Computed values

Q: What does PET-MAD-S 1.6+D3(BJ) (machine-learned potential) give for monoclinic ordered In0.75Ga0.25P (Pm)?
A: The formation energy is -0.37 eV per atom.